Computed values

B2 Co3 (space group P4/mbm, tetragonal) by r2SCAN meta-GGA → density ρ 7.91 g/cm3, ΔE vs. competing phases 116 meV per atom, energy of cohesion 5.43 eV atom⁻¹, Fermi-level density of states 0.55 per eV per atom
Hf1 N1 (space group P63/mmc, hexagonal), nonmagnetic calculation by r2SCAN meta-GGA → density ρ 13.75 g/cm3, energy of cohesion 7.49 eV atom⁻¹, Fermi-level density of states 0.10 per eV per atom [experimental value: Hf1 N1 (Fm-3m): density 14 g/cm³ (theoretical density), cohesive energy 371 kcal/mol]